First-principles data

Formula	Space group	Method	Result
InTiNbO6	P42	r2SCAN	net moment 0.00 μB per atom
antimony thiophosphate	P-1, no. 2	r2SCAN+D4	static permittivity 29.4